DFT results

- orthorhombic BaIrAs₂ (001) surface in Cmcm, 4.5 Å film: DFT (r2SCAN) near-Fermi-level density of states (DOS, window half-width ≈ 0.2 eV) 0.502 states/eV per atom
- orthorhombic YNiCu in Pmma: DFT (r2SCAN) cell length a 4.023 angstrom, lattice parameter b 3.703 angstrom, c-axis lattice parameter 7.121 angstrom, mass density 6.612 g cm⁻³, mean distance to the closest neighbouring atom 2.524 angstrom, separation of the closest pair of atoms 2.311 angstrom
- BaPb2C2O6F2 in R-3m, sheet, 2 layers: rVV10 ionization potential 5.3 eV
- rhombohedral CsO₃Cl (112̄0) surface in R3m, 12.7 Å film: r2SCAN+rVV10 calculated band gap 5.8 eV
- rhombohedral KCd₄As₃ in R3̄m, substitutional selenium on the arsenic site (Se_As) (8-fold site), 1 in 12: DFT-PBEsol substitution energy -0.3 eV
- orthorhombic ZnSn₄ (110) surface in Ccce, 11.3 Å film: DFT (r2SCAN) mean distance to the closest neighbouring atom 2.801 angstrom, slab thickness between the outermost nuclei 9.989 angstrom, separation of the closest pair of atoms 2.708 angstrom
- triclinic Re₄Al₁₁ in P1̄, neutral vacant aluminum site (Va_Al) (site 4 of 6), 30-atom cell, Re-rich: r2SCAN+D3(BJ)+SOC (remark: doubtful: it includes the strain energy of another functional's geometry) energy of formation 2.3 eV
- rhombohedral Fe₃GaAl in R3̄m, substitutional cadmium on the aluminum site (Cd_Al), 16.7% Cd: SOGGA near-Fermi-level density of states (DOS, window half-width ≈ 0.4 eV) 0.788 states/eV per atom, electron spin polarization in an energy window around EF -28.91 %, total spin moment per cell 33.14 μ_B, highest spin moment of any atom 1.916 μ_B
- orthorhombic MgSnO₂ (100) surface in Ama2, 14.5 Å film: SevenNet-l3i5 (machine-learned potential) surface energy per unit area 0.6 J m-2
- AuSn2Sb in R3m, (11-20) surface, 4.1 Å film: BEEF-vdW (remark: doubtful: it includes the strain energy of another functional's geometry) surface energy per unit area 0.3 J m-2
- monoclinic Sc₄SiAsS₂ in P2/m, substitutional zinc on the silicon site (Zn_Si), 1 in 4: DFT (r2SCAN) substitution energy 1.5 eV
- tetragonal ScPd₇Ge₂ (100) surface in I4/mmm, 4.0 Å film: DFT-PBEsol surface energy per unit area 1.6 J m-2
- triclinic ordered Li₂SiSe₁.₅S₁.₅ in P1: DFT-PBEsol hole conductivity effective mass (directional harmonic mean) 0.893 m_e, GH 13.23 GPa, modulus of elasticity (Hill average) 35.26 GPa, highest zone-center phonon frequency of the computed cell 552.1 cm-1, mixing enthalpy with respect to Cmc21 Li₂SiS₃ and Cmc21 Li₂SiSe₃ 5.079 meV/atom, polycrystalline Poisson's ratio ν (Hill average) 0.333
- tetragonal Ti₂Pt₉Ge in P4/mmm: rev-vdW-DF2 (remark: doubtful: the average over energy may be far from the value at the Fermi level itself, and can even change the other way) near-Fermi-level density of states (DOS, window half-width ≈ 0.4 eV) 0.619 states/eV per atom
- trigonal Nb₃WCr₈ in P3m1, substitutional zirconium on the niobium site (Zr_Nb) (next to 12 Cr, 3 Nb and 1 W), 1 in 9: DFT-PBEsol substitution energy 0.0 eV
- PbHgSSe in P3m1: DFT (r2SCAN) enthalpy of formation -0.4 eV atom⁻¹